Computed values

monoclinic cesium indium telluride (CsIn₅Te₈) (space group C2/m, monoclinic); r2SCAN+rVV10; theoretical density: 5.88 g/cm³; ΔE vs. competing phases: 21 meV atom⁻¹; E_coh per atom: 2.97 eV per atom